Computed values

- bixbyite In2O3 [Ia-3], Ag on In's site, charge -1, spin 1/2, on the In site with 6 O at a mean 2.19 Å, about C2 symmetry, nucleus: In with 6 O at 2.15 to 2.19 Å, 3.75 Å from the atom with the most spin, mean of 2 alike: HSE CQ(¹¹⁵In) 164 MHz, η_EFG 0.25, net spin within the atom's Voronoi cell 0.001 electrons, d contribution to the site's PAW-sphere spin magnetisation 0.001 electrons